Computed values

WGe2 (I4/mmm) by r2SCAN -> compression modulus 191 GPa